Simulation summary

N on Si's site with added H near the interface of SiO2 on Si0.75Ge0.25(001) strained to Si, 8.1 Å into the Si0.75Ge0.25 from interface 1
functional: r2SCAN meta-GGA
remark: one site in one model; the passivant doesn't stay bonded at the defect; this method missed its lab check
d(Si-H), q = 0: 1.475 angstrom
ν̃_harm(Si-H), charge state 0: 2227 cm⁻¹
Si-H stretching-mode wavenumber including anharmonicity, charge state 0: 2119 cm⁻¹
harmonic ν(Si-D) at q = 0: 1603 cm⁻¹
anharmonic ν(Si-D), q = 0: 1548 cm⁻¹

regular Si–Si bond with an extra H near the interface of SiO2 on Si0.5Ge0.5(001) strained to the silicon lattice, 1.6 Å into the Si0.5Ge0.5 from interface 1
functional: r2SCAN meta-GGA
remark: one site in one model; its depth differs with its charge; this method missed its lab check
d(Si-H), q = -1: 1.527 angstrom
ν̃_harm(Si-H), charge state -1: 1920 cm⁻¹
Si-H stretching-mode wavenumber including anharmonicity, charge state -1: 1838 cm⁻¹
harmonic ν(Si-D) at q = -1: 1382 cm⁻¹
anharmonic ν(Si-D), q = -1: 1339 cm⁻¹

a Si vacancy with added 2 H near the interface of SiO2 on Si(001) (model 2), 2.7 Å into the Si from interface 1
functional: r2SCAN meta-GGA
remark: one site in one model; this method missed its lab check
d(Si-H), q = 0: 1.497 angstrom
ν̃_harm(Si-H), charge state 0: 2137 cm⁻¹
Si-H stretching-mode wavenumber including anharmonicity, charge state 0: 2065 cm⁻¹
harmonic ν(Si-D) at q = 0: 1537 cm⁻¹
anharmonic ν(Si-D), q = 0: 1500 cm⁻¹